First-principles data

crystal, symmetry, case, theory, remark, result, measured
YSc2Sb3, Immm, -, PBE, -, crystallographic density Dx 5.574 g/cc; average nearest-neighbor distance 2.960 Å; lattice parameter a 4.239 Å; unit-cell edge length b 6.021 Å; lattice constant c 12.70 Å; avg. distance from Y to its 6 NNs 3.052 Å, -
orthorhombic barium bromide, Pnma, "(001) surface, 9.9 Å film", PBE0@PBE, -, theoretical energy band gap 6.43 eV, -
iron (Fe), Fm-3m, "(111) surface, 15.7 Å film", PBE, doubtful: it includes the strain energy of another functional's geometry, surface energy σ 2.77 J m⁻², Fe (phase not stated): mean surface energy 2.1 J/m² (generally measured just below melting point)
CdZnO2, P3m1, "(11-20) surface, 6.8 Å film", PBEsol, -, surface energy σ 0.75 J m⁻², -
AlB5N6, R3, -, HSE06@PBE, -, theoretical largest Eg near the Fermi energy 6.612 eV; theoretical energy gap between occupied and unoccupied states 6.612 eV, -
wurtzite cadmium telluride, P6_3mc, "(11-20) surface, 7.0 Å film", PBE, -, EA 3.73 eV, "CdTe (zinc blende, F-43m): electron affinity 4.28 eV (300 K)"
NaCl-type aluminum arsenide, -, -, PBE, -, bulk modulus B 81 GPa, "AlAs (zincblende, F-43m): bulk modulus 74 GPa"
LuRuS2, R-3m, "(11-20) surface, 3.9 Å film", PBE, -, surface energy σ 0.77 J m⁻², -
Al3InAsSb3, R3m, "(11-20) surface, 17.3 Å film", HSEsol, -, ionization energy 5.06 eV, -
Y3InO6, Pc, -, r2SCAN, -, crystallographic density Dx 5.824 g/cc; average nearest-neighbor distance 2.201 Å; lattice parameter a 5.681 Å; unit-cell edge length b 5.831 Å; lattice constant c 9.983 Å; conventional unit-cell parameter β 124.6 deg, -
Hf2N2O, I4/mmm, "(101) surface, 11.2 Å film", r2SCAN, -, average nearest-neighbor distance 2.000 Å; film thickness (nucleus to nucleus) 9.306 Å; closest atom–atom distance 1.935 Å, -
GaAlO3, R3c, "(11-20) surface, 9.8 Å film", PBEsol, -, average nearest-neighbor distance 1.857 Å; film thickness (nucleus to nucleus) 9.333 Å; closest atom–atom distance 1.759 Å, -
HfTiGe2Si2, C2, "(100) surface, 6.5 Å film", PBEsol, -, average nearest-neighbor distance 2.607 Å; film thickness (nucleus to nucleus) 4.537 Å; closest atom–atom distance 2.510 Å, -
Sn2CGe, P-4m2, -, PBE, -, lattice parameter a 3.964 Å; lattice constant c 5.749 Å, -
indium(I) chloride (InCl), Cmcm, "neutral interstitial H atom, 24-atom cell, In-rich", PET-OMat-S (machine-learned potential), -, defect formation energy 1.43 eV, -
YScInN3, I4mm, "(110) surface, 9.3 Å film", PBEsol, -, EA 2.85 eV, -
Y3Sc2InN6, -, "(010)-oriented slab, about 7 Å thick ({110} on the underlying tetragonal axes), with Ga for the outermost Y", PBE, -, E_vac − EF 4.76 eV, -
Ge5Si7, R3, -, PBEsol, -, bulk modulus B 84 GPa, -
Ni2GeSi, Pmn2_1, "(010) surface, 15.7 Å film", PBEsol, -, average nearest-neighbor distance 2.300 Å; film thickness (nucleus to nucleus) 14.86 Å; closest atom–atom distance 2.243 Å, -
La2Y3LuO9, Cm, "neutral La-on-Y antisite (site 1 of 3), 30-atom cell, from the pure elements", PET-OMat-S (machine-learned potential), -, defect formation energy 0.34 eV, -
TaNb2N3, P2_1/m, -, PBE, -, density of electronic states g(E) within roughly 0.4 eV on either side of the Fermi level 0.406 states/eV per atom, -
CoPt2Ni, Pmmm, "(110) surface, 6.4 Å film", EAM (force field), -, surface energy σ 2.38 J m⁻², -
SnC3Si8, Cm, -, PET-OMat-S (machine-learned potential), -, E_form 0.22 eV atom⁻¹, -
AlN, F-43m, "(110) surface, 9.3 Å film", HSE06@PBE, -, ionization energy 6.58 eV, "AlN (P63mc): ionisation energy 9.5 eV (air-exposed epitaxial film, unchanged after sputter and anneal, synchrotron ARUPS)"